compound & space group & theory & ΔE$_{mix}$ vs. R$\bar{3}$ GeSi$_3$ and R$\bar{3}$ CSi$_3$ [meV/atom] \\
\hline
GeCSi$_6$ & R3, no. 146 & PET-OMAD-S (machine-learned potential) & 121.0 \\